Calculated properties

[AM05] NaSnP [P63mc], +1% biaxial strain in the (10-10) plane: electron effective mass = 0.27 m₀
[DFT-PBE] ZrGe3O8 [C222], +0.5% biaxial strain in the (001) plane: electron effective mass = 0.38 m₀
[PBE+D3(BJ)] tetragonal SnZnO2 [#99] (remark: doubtful): electron effective mass = 0.32 m₀
[DFT-PBE] trigonal InBN2 [#156]: electron effective mass = 0.17 m₀
[DFT-PBEsol] Sc2GaAlO6 [R3], -1.5% biaxial strain in the (0001) plane (remark: doubtful): electron effective mass = 2.27 m₀
[LAK] rhombohedral AlB3N4 [#160]: electron effective mass = 0.48 m₀
[revPBE+D3] monoclinic SnZnF6 [#6]: electron effective mass = 0.48 m₀
[SCAN] tetragonal CaCl2: electron effective mass = 0.88 m₀
[r2SCAN+D3(BJ)] trigonal HfSn2S6 [#164], -1% biaxial strain in the (0001) plane: electron effective mass = 0.53 m₀
[TASK] monoclinic AlInS3 [#8], -3% uniaxial strain along [010]: electron effective mass = 0.43 m₀
[GFN1-xTB (tight binding)] hexagonal MoWS2Se2 [#187] (remark: doubtful: it relaxed to a cell whose proportions differ from the given one's by over 8%): electron effective mass = 0.83 m₀
[DFT-PBEsol] orthorhombic Ti2ZrHfO8 [#44], +0.8% biaxial strain in the (001) plane (remark: doubtful): electron effective mass = 1.27 m₀
[DFT (r2SCAN)] monoclinic In2ScGaN4 [#8]: electron effective mass = 0.16 m₀
[DFT-PBEsol] Zn4S3Se [Pm]: electron effective mass = 0.15 m₀
[DFT-PBE] cubic HfPbO3: electron effective mass = 0.27 m₀
[DFT-PBEsol] cuprite (Cu2O), +1% uniaxial strain along [110]: electron effective mass = 0.94 m₀; vs experimental value: unstrained Cu2O (Pn-3m): electron mass = 0.98 m_e
[GFN1-xTB (tight binding)] trigonal SnSi4C5 [#156], +3.38% shear strain between [1-100] and [11-20] (remark: doubtful): electron effective mass = 0.58 m₀
[mBJ] tetragonal Ga2AlP3 [#119], +3% biaxial strain in the (001) plane: electron effective mass = 0.37 m₀
[DFT-PBEsol] LuSi2NbO8 [I-4m2]: electron effective mass = 2.01 m₀
[PW91] monoclinic SiO2 [#15]: electron effective mass = 0.55 m₀; vs experimental value: SiO2 (amorphous): electron mass = 0.5 m_e (film, tunnelling effective mass, thermally grown thin oxide, Fowler-Nordheim tunnelling)
[DFT-PBEsol] monoclinic Zn3Cd3STe5 [#8]: electron effective mass = 0.08 m₀
[DFT (r2SCAN)] Zr2S3Se, sheet: electron effective mass = 0.51 m₀
[PBEsol+D3(BJ)] MgInAlO4 [R3m]: electron effective mass = 0.30 m₀
[DFT-PBEsol] rhombohedral ZnSiN2 [#160]: electron effective mass = 0.22 m₀